compound	symmetry	functional	remark	energy of mixing from Ru3As2 and Os3As2 in the P-3m1 structure [meV/atom]
rhombohedral OsRu$_8$As$_6$	R$\bar{3}$, #148	DFT (LDA)	doubtful: it includes the strain energy of another functional's geometry	0.162
Os5Ru4As6	R3	r2SCAN+SOC	doubtful: it includes the strain energy of another functional's geometry	-0.986
rhombohedral Os$_7$Ru$_2$As$_6$	R3, #146	r2SCAN+SOC	doubtful: it includes the strain energy of another functional's geometry	-0.380